First-principles data

HSE06+D3 run on GaZnPS (#160) (remark: without LO-TO splitting) finished: highest zone-center phonon = 393 cm⁻¹
DFT (r2SCAN) run on Zr₄AlN₃ (#194), (202̄3) surface plane finished: surface energy = 2.00 J/m²